hydroxylated (101) face of α-cristobalite SiO2 with 4.9 OH nm⁻² present as single silanols, band of the antisymmetric Si-H stretch of SiH2 bonded to Cl and O (one mode per cell) at the reacting site after the step O-SiMe3* + SiH2Cl2 → O-SiH2Cl* + SiMe3Cl (earlier: SiMe3(NMe2) binds at O-H and loses NMe2 as HNMe2), 1.6 nm² cell
functional: r²SCAN+rVV10
remark: not checked against measurements; the product may have lower forms
infrared intensity (per cell, field normal to the surface): 1.4 km/mol